Calculated properties

compound & space group & case & method & remark & density of electronic states g(E) within roughly 0.4 eV on either side of the Fermi level [states/eV per atom] \\
\hline
Zr$_5$Mo & P4/mmm, #123 & tantalum dopant on a zirconium site (next to 4 Mo and 9 Zr), 1 in 20 & HSE06 hybrid DFT & doubtful: the cells may differ in a second way, such as a distortion that only some of them made, so their differences needn't come from the stated change & 1.039 \\